Calculated properties

| crystal | space group | case | method | remark | result |
|---|---|---|---|---|---|
| Hf3CP2 | Immm | - | HSE06 | - | average volume per atom 16.1 Å³/atom |
| Pd$_2$B | Pnnm, no. 58 | +2% uniaxial strain along [001], other dimensions held | r²SCAN | - | density of states within about 0.2 eV of the Fermi energy 0.270 states/eV per atom; strain energy per atom 4.034 meV/atom; uniaxial stress (tension positive) 4.997 GPa |
| Ca6MgCd3Ga2 | I4mm | - | r²SCAN | - | density of states within about 0.4 eV of the Fermi energy 0.551 states/eV per atom |
| Cs$_2$TiBr$_5$I | I4mm, no. 107 | - | r²SCAN | doubtful | electron band mass 2.29 m_0 |
| CsKS | R$\bar{3}$m, no. 166 | - | GGA-PBEsol | - | Hill-averaged shear modulus G$_H$ 7.72 GPa; E$_{VRH}$ 20.10 GPa; stiffness matrix element C11 25.92 GPa; stiffness matrix element C12 11.60 GPa; stiffness matrix element C13 13.05 GPa |
| MoSbBi | I4/mmm, no. 139 | +1% biaxial strain in the (001) plane | HISS | - | calculated band gap E$_g$ 0.00 eV |
| Pb$_5$CdSe$_6$ | C2/m, no. 12 | - | PET-MAD-S 1.6 (machine-learned potential) | - | average volume per atom 28.5 Å³/atom |
| HgHfCl$_6$ | R$\bar{3}$, no. 148 | +4.5% uniaxial strain along [0001] | r²SCAN | - | lowest optical phonon frequency at Γ (imaginary shown as negative) 44.49 cm-1; relative permittivity ε$_r$ (electronic contribution, averaged over directions) 4.083; isotropically averaged refractive index n(λ → ∞) 2.021; signed birefringence (n$_ε$ − n$_ω$) 0.086 |
| Ba$_2$Ag$_8$ZnHg | P$\bar{6}$m2, no. 187 | - | r²SCAN | - | stiffness matrix element C33 104.0 GPa; stiffness matrix element C44 19.33 GPa; Poisson's ratio (Hill) 0.347; polycrystalline longitudinal sound velocity 3.241 km/s; transverse acoustic velocity v$_T$ in polycrystalline form 1.568 km/s; Debye temperature (elastic) 184.9 K |
| SrMgO$_2$ | P3$_1$21, no. 152 | - | GGA-PBEsol | - | average volume per atom 15.2 Å³/atom |
| Sc$_2$TaRu$_3$Si$_3$ | Amm2, no. 38 | - | HSE06 | - | density of states within about 0.2 eV of the Fermi energy 0.286 states/eV per atom |
| ScRh$_2$In | Fm$\bar{3}$m, no. 225 | - | MACE-MPA-0 (machine-learned potential) | - | average volume per atom 16.8 Å³/atom |